Relaxed structures from a DFT study of the ligand transfer F* + PCl3 → Cl* + PFCl2, which hands Cl to a top Hf atom (originally bonded to 5 F and 3 O) on fluorinated monoclinic HfO2(-111), with 18.3 F per nm²

They can include metastable forms and reference structures, such as a clean host or a free molecule. Learned potentials proposed many of the starting structures, and made any amorphous part.

A slab (Cl3F48Hf36O48P), relaxed in r2SCAN+rVV10 with the first 48 atoms held:
136
Lattice="11.8704 0 0 -4.9449 11.0328 0 0 0 27.5" pbc="T T F"
F 9.338 1.95 6.002
F 3.736 5.632 6
F -1.868 9.308 6
F 6.496 1.331 6.55
F 0.893 5.012 6.549
F 7.156 8.689 6.55
F 2.478 2.904 6.79
F 8.741 6.584 6.793
F 3.136 10.257 6.793
F -0.059 2.375 6.91
F 6.208 6.051 6.912
F 0.603 9.726 6.913
F 7.902 3.656 7.112
F 2.297 7.333 7.113
F -3.308 11.009 7.113
F 10.588 0.273 7.436
F 4.982 3.952 7.436
F -0.624 7.63 7.437
O 4.238 0.622 7.831
Hf 9.644 2.478 7.787
O -1.368 4.301 7.831
Hf 4.039 6.155 7.787
O 4.898 7.978 7.832
Hf -1.566 9.832 7.786
Hf 6.326 0.195 8.047
Hf 0.721 3.875 8.045
Hf 6.986 7.552 8.046
Hf 3.796 2.488 8.232
Hf -1.809 6.166 8.234
Hf 4.457 9.844 8.233
F 8.348 0.873 8.5
F 2.743 4.551 8.499
F -2.862 8.229 8.502
Hf 0.484 0.349 8.714
Hf 6.749 4.027 8.713
Hf 1.143 7.705 8.713
F 1.806 2.053 8.871
O 5.873 2.157 8.941
F 8.072 5.729 8.873
O 0.267 5.835 8.941
F 2.467 9.407 8.875
O 6.533 9.512 8.942
O -0.677 2.062 9.205
O 5.588 5.74 9.205
O -0.017 9.419 9.206
O 8.494 3.226 9.455
O 2.889 6.904 9.455
O -2.716 10.583 9.456
O 3.813 2.911 10.169
O -1.794 6.594 10.168
O 4.473 10.268 10.181
O 6.608 0.205 10.491
O 0.994 3.876 10.471
O 7.258 7.563 10.484
O 0.21 0.251 10.818
O 6.477 3.925 10.815
O 0.871 7.609 10.814
Hf 5.504 1.972 11.091
Hf -0.101 5.649 11.084
Hf 6.158 9.332 11.106
O 4.21 0.421 11.265
Hf -0.292 2.312 11.296
O -1.397 4.098 11.257
Hf 5.973 5.99 11.295
O 4.869 7.775 11.28
Hf 0.37 9.669 11.297
O 9.633 1.685 11.541
Hf 8.531 3.474 11.508
O 4.027 5.359 11.529
Hf 2.922 7.142 11.51
O -1.576 9.042 11.537
Hf -2.68 10.827 11.513
Hf 8.355 0.127 11.737
Hf 2.737 3.809 11.71
Hf -2.865 7.488 11.711
O 1.761 1.853 11.985
O 8.023 5.53 11.982
O 2.428 9.2 11.989
O 1.634 5.576 12.32
O -3.961 9.262 12.338
O 7.25 1.902 12.35
O 4.431 2.866 12.632
O -1.173 6.535 12.631
O 5.086 10.214 12.677
O -0.254 2.585 13.348
O 0.408 9.926 13.345
O 6 6.23 13.35
O 2.643 0.05 13.612
O 8.916 3.734 13.598
O 3.283 7.358 13.608
O 2.371 3.631 13.849
O -3.231 7.295 13.843
F 0.161 0.082 13.912
F 6.435 3.737 13.926
F 0.823 7.412 13.926
O 3.029 10.97 13.879
Hf 1.491 1.77 14.082
Hf 7.756 5.443 14.083
Hf 2.15 9.108 14.072
F 5.487 1.233 14.306
F -0.103 4.907 14.314
F 6.182 8.559 14.312
Hf 4.442 3.29 14.572
Hf -1.158 6.959 14.568
Hf 5.126 10.643 14.636
Hf 7.525 1.918 14.712
Hf -3.659 9.262 14.74
Hf 1.926 5.592 14.752
O 9.612 1.491 14.93
O -1.568 8.833 14.929
Hf -1.408 3.316 15.025
O 4.013 5.155 14.977
Hf 4.861 6.981 15.029
Hf -0.737 10.666 15.041
F 3.934 9.11 15.309
F 3.244 1.837 15.379
F -2.354 5.502 15.375
F 0.324 2.103 15.689
F 6.607 5.81 15.692
F 1.007 9.477 15.685
F 8.315 3.39 15.891
F 2.72 7.056 15.928
F -2.822 10.718 15.924
F 5.768 2.893 16.008
F 0.178 6.554 16.008
F 6.596 10.184 15.962
F 7.3 0.791 16.222
F 1.755 4.431 16.238
F 8.098 8.084 16.226
F 4.552 0.169 16.818
F -1.08 3.84 16.809
F 5.199 7.546 16.806
P 4.448 10.797 17.84
Cl 2.862 9.726 18.51
Cl 9.101 1.604 18.65
Cl 5.962 10.079 18.982

A slab (Cl3F48Hf36O48P), relaxed in r2SCAN+rVV10 with the first 48 atoms held:
136
Lattice="11.8704 0 0 -4.9449 11.0328 0 0 0 27.5" pbc="T T F"
F 9.338 1.95 6.002
F 3.736 5.632 6
F -1.868 9.308 6
F 6.496 1.331 6.55
F 0.893 5.012 6.549
F 7.156 8.689 6.55
F 2.478 2.904 6.79
F 8.741 6.584 6.793
F 3.136 10.257 6.793
F -0.059 2.375 6.91
F 6.208 6.051 6.912
F 0.603 9.726 6.913
F 7.902 3.656 7.112
F 2.297 7.333 7.113
F -3.308 11.009 7.113
F 10.588 0.273 7.436
F 4.982 3.952 7.436
F -0.624 7.63 7.437
O 4.238 0.622 7.831
Hf 9.644 2.478 7.787
O -1.368 4.301 7.831
Hf 4.039 6.155 7.787
O 4.898 7.978 7.832
Hf -1.566 9.832 7.786
Hf 6.326 0.195 8.047
Hf 0.721 3.875 8.045
Hf 6.986 7.552 8.046
Hf 3.796 2.488 8.232
Hf -1.809 6.166 8.234
Hf 4.457 9.844 8.233
F 8.348 0.873 8.5
F 2.743 4.551 8.499
F -2.862 8.229 8.502
Hf 0.484 0.349 8.714
Hf 6.749 4.027 8.713
Hf 1.143 7.705 8.713
F 1.806 2.053 8.871
O 5.873 2.157 8.941
F 8.072 5.729 8.873
O 0.267 5.835 8.941
F 2.467 9.407 8.875
O 6.533 9.512 8.942
O -0.677 2.062 9.205
O 5.588 5.74 9.205
O -0.017 9.419 9.206
O 8.494 3.226 9.455
O 2.889 6.904 9.455
O -2.716 10.583 9.456
O 3.811 2.912 10.17
O -1.794 6.593 10.17
O 4.473 10.267 10.175
O 6.605 0.205 10.486
O 0.994 3.879 10.476
O 7.261 7.559 10.48
O 0.21 0.251 10.817
O 6.477 3.926 10.816
O 0.87 7.606 10.815
Hf 5.501 1.973 11.09
Hf -0.101 5.65 11.088
Hf 6.164 9.327 11.095
O 4.211 0.42 11.269
Hf -0.293 2.311 11.298
O -1.397 4.097 11.263
Hf 5.972 5.989 11.296
O 4.871 7.775 11.272
Hf 0.369 9.667 11.299
O 9.63 1.684 11.536
Hf 8.532 3.473 11.509
O 4.025 5.361 11.531
Hf 2.923 7.147 11.512
O -1.577 9.04 11.538
Hf -2.68 10.826 11.515
Hf 8.348 0.125 11.721
Hf 2.737 3.81 11.714
Hf -2.865 7.486 11.715
O 1.76 1.852 11.986
O 8.025 5.53 11.984
O 2.422 9.202 11.987
O 7.245 1.902 12.346
O 1.636 5.58 12.33
O -3.963 9.258 12.333
O 4.429 2.869 12.634
O -1.174 6.537 12.637
O 5.093 10.215 12.655
O -0.26 2.568 13.35
O 5.998 6.225 13.35
O 0.404 9.915 13.353
O 2.649 0.051 13.609
O 8.909 3.726 13.603
O 3.304 7.393 13.606
F 0.169 0.064 13.92
O 2.364 3.625 13.854
F 6.431 3.732 13.933
O -3.237 7.295 13.851
F 0.826 7.405 13.938
O 3.03 10.966 13.853
Hf 1.488 1.763 14.083
Hf 7.753 5.439 14.083
Hf 2.151 9.109 14.086
F 5.479 1.23 14.3
F -0.113 4.895 14.321
F 6.164 8.557 14.309
Hf 4.438 3.286 14.576
Hf -1.163 6.957 14.575
Hf 5.116 10.635 14.596
Hf 7.525 1.91 14.704
Hf 1.914 5.581 14.762
Hf -3.678 9.255 14.759
O 9.606 1.476 14.926
O -1.586 8.83 14.947
Hf -1.415 3.301 15.04
O 4 5.156 14.972
Hf 4.854 6.979 15.035
Hf -0.744 10.66 15.04
F 3.241 1.833 15.382
F -2.358 5.496 15.378
F 3.92 9.163 15.365
F 0.325 2.109 15.69
F 6.603 5.804 15.69
F 0.998 9.467 15.694
F 8.315 3.365 15.899
F 2.706 7.067 15.911
F -2.854 10.725 15.919
F 5.757 2.885 16.012
F 0.165 6.545 16.016
F 6.527 10.187 15.975
F 7.285 0.753 16.187
F 8.061 8.086 16.242
F 1.746 4.429 16.25
F 4.536 0.163 16.82
F -1.101 3.815 16.826
F 5.173 7.507 16.819
Cl 9.636 0.011 18.038
P 7.736 0.085 18.925
Cl 7.48 2.111 19.07
Cl 3.329 10.666 20.851

A slab (Cl3F48Hf36O48P), relaxed in r2SCAN+rVV10 with the first 48 atoms held:
136
Lattice="11.8704 0 0 -4.9449 11.0328 0 0 0 27.5" pbc="T T F"
F 9.338 1.95 6.002
F 3.736 5.632 6
F -1.868 9.308 6
F 6.496 1.331 6.55
F 0.893 5.012 6.549
F 7.156 8.689 6.55
F 2.478 2.904 6.79
F 8.741 6.584 6.793
F 3.136 10.257 6.793
F -0.059 2.375 6.91
F 6.208 6.051 6.912
F 0.603 9.726 6.913
F 7.902 3.656 7.112
F 2.297 7.333 7.113
F -3.308 11.009 7.113
F 10.588 0.273 7.436
F 4.982 3.952 7.436
F -0.624 7.63 7.437
O 4.238 0.622 7.831
Hf 9.644 2.478 7.787
O -1.368 4.301 7.831
Hf 4.039 6.155 7.787
O 4.898 7.978 7.832
Hf -1.566 9.832 7.786
Hf 6.326 0.195 8.047
Hf 0.721 3.875 8.045
Hf 6.986 7.552 8.046
Hf 3.796 2.488 8.232
Hf -1.809 6.166 8.234
Hf 4.457 9.844 8.233
F 8.348 0.873 8.5
F 2.743 4.551 8.499
F -2.862 8.229 8.502
Hf 0.484 0.349 8.714
Hf 6.749 4.027 8.713
Hf 1.143 7.705 8.713
F 1.806 2.053 8.871
O 5.873 2.157 8.941
F 8.072 5.729 8.873
O 0.267 5.835 8.941
F 2.467 9.407 8.875
O 6.533 9.512 8.942
O -0.677 2.062 9.205
O 5.588 5.74 9.205
O -0.017 9.419 9.206
O 8.494 3.226 9.455
O 2.889 6.904 9.455
O -2.716 10.583 9.456
O 3.811 2.912 10.17
O -1.794 6.593 10.171
O 4.473 10.266 10.175
O 6.604 0.205 10.485
O 0.995 3.88 10.477
O 7.261 7.559 10.48
O 0.21 0.25 10.817
O 6.477 3.926 10.816
O 0.87 7.606 10.815
Hf 5.499 1.974 11.091
Hf -0.101 5.65 11.088
Hf 6.165 9.327 11.095
O 4.211 0.419 11.267
Hf -0.293 2.312 11.298
O -1.397 4.098 11.262
Hf 5.972 5.989 11.296
O 4.871 7.775 11.273
Hf 0.37 9.667 11.3
O 9.629 1.684 11.535
Hf 8.532 3.473 11.508
O 4.024 5.362 11.531
Hf 2.923 7.148 11.513
O -1.577 9.04 11.538
Hf -2.68 10.826 11.515
Hf 8.347 0.124 11.72
Hf 2.737 3.81 11.715
Hf -2.865 7.485 11.715
O 1.76 1.853 11.985
O 8.024 5.53 11.984
O 2.422 9.202 11.988
O 7.245 1.901 12.346
O 1.637 5.581 12.331
O -3.963 9.258 12.335
O 4.428 2.868 12.636
O -1.174 6.536 12.637
O 5.093 10.216 12.654
O -0.26 2.57 13.348
O 5.996 6.219 13.351
O 0.405 9.916 13.353
O 2.65 0.054 13.607
O 8.908 3.726 13.601
O 3.306 7.396 13.607
F 0.168 0.065 13.926
O 2.363 3.626 13.856
F 6.43 3.728 13.938
O -3.238 7.291 13.852
F 0.826 7.406 13.94
O 3.028 10.965 13.854
Hf 1.488 1.763 14.082
Hf 7.751 5.436 14.084
Hf 2.15 9.11 14.091
F 5.48 1.231 14.308
F -0.112 4.895 14.324
F 6.161 8.553 14.301
Hf 4.435 3.288 14.579
Hf -1.165 6.959 14.575
Hf 5.115 10.639 14.593
Hf 7.526 1.909 14.696
Hf 1.914 5.583 14.763
Hf -3.683 9.251 14.76
O 9.605 1.483 14.908
O -1.59 8.831 14.946
Hf -1.415 3.304 15.037
O 3.997 5.158 14.975
Hf 4.855 6.98 15.035
Hf -0.747 10.661 15.04
F 3.237 1.833 15.382
F -2.353 5.491 15.377
F 3.921 9.172 15.372
F 0.325 2.117 15.687
F 6.603 5.803 15.691
F 0.996 9.474 15.695
F 8.307 3.368 15.893
F 2.703 7.074 15.909
F -2.866 10.727 15.914
F 5.743 2.891 16.023
F 0.161 6.547 16.018
F 6.518 10.169 15.974
F 7.302 0.77 16.197
F 8.061 8.08 16.242
F 1.741 4.434 16.253
F 4.518 0.158 16.822
F -1.129 3.785 16.84
F 5.177 7.51 16.817
Cl 9.784 0.236 18.036
P 8.281 1.442 18.857
Cl 6.893 0.019 19.326
Cl 9.123 1.792 20.692

A slab (Cl3F48Hf36O48P), relaxed in r2SCAN+rVV10 with the first 48 atoms held:
136
Lattice="11.8704 0 0 -4.9449 11.0328 0 0 0 27.5" pbc="T T F"
F 9.338 1.95 6.002
F 3.736 5.632 6
F -1.868 9.308 6
F 6.496 1.331 6.55
F 0.893 5.012 6.549
F 7.156 8.689 6.55
F 2.478 2.904 6.79
F 8.741 6.584 6.793
F 3.136 10.257 6.793
F -0.059 2.375 6.91
F 6.208 6.051 6.912
F 0.603 9.726 6.913
F 7.902 3.656 7.112
F 2.297 7.333 7.113
F -3.308 11.009 7.113
F 10.588 0.273 7.436
F 4.982 3.952 7.436
F -0.624 7.63 7.437
O 4.238 0.622 7.831
Hf 9.644 2.478 7.787
O -1.368 4.301 7.831
Hf 4.039 6.155 7.787
O 4.898 7.978 7.832
Hf -1.566 9.832 7.786
Hf 6.326 0.195 8.047
Hf 0.721 3.875 8.045
Hf 6.986 7.552 8.046
Hf 3.796 2.488 8.232
Hf -1.809 6.166 8.234
Hf 4.457 9.844 8.233
F 8.348 0.873 8.5
F 2.743 4.551 8.499
F -2.862 8.229 8.502
Hf 0.484 0.349 8.714
Hf 6.749 4.027 8.713
Hf 1.143 7.705 8.713
F 1.806 2.053 8.871
O 5.873 2.157 8.941
F 8.072 5.729 8.873
O 0.267 5.835 8.941
F 2.467 9.407 8.875
O 6.533 9.512 8.942
O -0.677 2.062 9.205
O 5.588 5.74 9.205
O -0.017 9.419 9.206
O 8.494 3.226 9.455
O 2.889 6.904 9.455
O -2.716 10.583 9.456
O 3.816 2.912 10.168
O -1.793 6.589 10.173
O 4.47 10.269 10.181
O 6.608 0.207 10.498
O 0.998 3.874 10.472
O 7.263 7.573 10.492
O 0.215 0.247 10.819
O 6.475 3.926 10.818
O 0.868 7.606 10.816
Hf 5.513 1.972 11.091
Hf -0.096 5.644 11.088
Hf 6.141 9.343 11.119
O 4.205 0.422 11.264
Hf -0.297 2.308 11.287
O -1.391 4.096 11.261
Hf 5.975 6.001 11.304
O 4.861 7.779 11.264
Hf 0.371 9.671 11.3
O 9.624 1.69 11.512
Hf 8.529 3.475 11.514
O 4.036 5.359 11.55
Hf 2.923 7.144 11.515
O -1.587 9.037 11.538
Hf -2.674 10.828 11.5
Hf 8.367 0.129 11.748
Hf 2.745 3.803 11.706
Hf -2.862 7.469 11.708
O 1.765 1.846 11.983
O 8.013 5.536 11.98
O 2.424 9.202 11.983
O 1.642 5.568 12.321
O 7.249 1.907 12.361
O -3.974 9.262 12.369
O 4.426 2.849 12.631
O -1.172 6.518 12.645
O 5.115 10.239 12.684
O -0.285 2.495 13.338
O 0.395 9.943 13.341
O 6.039 6.336 13.356
O 2.588 0.009 13.618
O 8.923 3.771 13.579
O 3.28 7.376 13.609
O 2.363 3.607 13.841
F 6.404 3.769 13.912
O -3.207 7.281 13.853
F 0.822 7.416 13.889
O 3.007 10.964 13.878
Hf 1.461 1.761 14.072
Hf 7.75 5.442 14.094
Hf 2.128 9.106 14.066
F 0.144 0.009 14.229
F 5.47 1.22 14.313
F -0.09 4.852 14.292
F 6.15 8.702 14.489
Hf 4.42 3.278 14.567
Hf -1.121 6.931 14.588
Hf -3.575 9.252 14.607
Hf 7.489 1.931 14.738
Hf 1.957 5.577 14.735
Hf 5.019 10.669 14.704
O 9.546 1.551 14.871
O 4.051 5.163 14.889
O -1.533 8.813 14.872
Hf -1.427 3.327 15.033
Hf 4.861 7.01 15.062
Hf -0.744 10.667 15.071
F 3.233 1.794 15.362
F -2.333 5.485 15.372
F 3.835 9.117 15.364
F 0.363 2.253 15.682
F 6.603 5.818 15.695
F 0.977 9.459 15.687
F 8.242 3.462 15.856
F 0.317 6.471 15.942
F 2.771 7.004 15.936
F -2.802 10.637 15.938
F 5.756 2.874 16
F 7.365 0.779 16.235
F 1.876 4.405 16.227
F 7.947 8.226 16.174
F 4.57 0.177 16.835
F -1.204 3.781 16.853
F 5.158 7.44 16.874
Cl 5.94 10.598 16.88
Cl -1.576 7.413 17.909
P 8.449 6.596 18.486
F 7.776 7.913 19.017
Cl 8.999 5.777 20.273
